Calculated properties

Task: estimate the r2SCAN+rVV10 result for C15 ScNi2(100) covered by tetragonal CuAl2(101), lattice match 2.
Answer: work of separation (WoS) 4.13 J/m^2, minimum interfacial distance 2.23 Å and work function of the film minus that of the substrate 0.759 eV

Q: What does r2SCAN+rVV10 with HSE06 band edges give for monolayer ZrSeS stacked on monolayer MoxW1−xTe2 (x = 0.75) (remark: unreliable, as it has next to no gap)?
A: The ΔEc (top layer relative to the bottom layer) is -1.07 eV.

Q: What does r2SCAN+rVV10 with HSE06 band edges give for P63/mmc VP(10-10) on P-4m2 AlGaAs2(100) [zincblende (110)] (remark: this method failed a lab check: a barrier's change between two metals on one substrate)?
A: The electron barrier height is 0.990 eV and the hole barrier height is 0.760 eV.

Q: What does r2SCAN+rVV10 with HSE06 band edges give for monolayer MoSeS stacked on monolayer MoxW1−xSe2 (x = 0.5) (remark: this method failed a lab check: barrier for holes)?
A: The ΔEv (bottom layer relative to the top layer) is 0.831 eV.

Q: What does r2SCAN+rVV10 give for tetragonal ZrO2(100) covered by cubic Bi4Si3O12(110)?
A: The work of separation (WoS) is 1.10 J/m^2, the minimum interfacial distance is 2.06 Å and the interfacial dipole shift is -0.0229 eV.

Task: estimate the r2SCAN+rVV10 with HSE06 band edges result for cubic SnF3(111) on a hexagonal MoS2(0001) substrate.
Answer: ΔEv (film relative to the substrate) -1.16 eV and ΔEc (film relative to the substrate) 1.37 eV

Q: What does r2SCAN+rVV10 with HSE06 band edges give for rhombohedral Sb2Te3(0001) on a cubic Rb2TeCl6(111) substrate?
A: The ΔEv (film relative to the substrate) is 1.94 eV and the ΔEc (film relative to the substrate) is -0.925 eV.

Q: What does r2SCAN+rVV10 with HSE06 band edges give for I4/mmm Rb2HgO2(110) on R-3m Sb2Te3(0001)?
A: The ΔEv (film relative to the substrate) is -0.669 eV and the ΔEc (film relative to the substrate) is 2.51 eV.